Calculated properties

Within MACE-MPA-0 (machine-learned potential), ordered In$_{2.5}$Ga$_{0.5}$AsN$_2$ (space group #8) is found to have a longitudinal wave speed c$_L$ in a polycrystal of 4.627 km/s, a transverse sound velocity v$_t$ of the polycrystalline aggregate of 2.262 km/s and an elastic-constant Debye temperature T$_D$ of 284.6 K.
a (010)-oriented ordered Ga$_{0.75}$Al$_{0.25}$As surface (space group #8) (t$_{film}$ = 8.1 Å) was studied in DFT-PBE, where its mean distance to the closest neighbouring atom equals 2.462 Å, its slab thickness between the outermost nuclei equals 6.556 Å and its minimum nearest-neighbour distance equals 2.434 Å.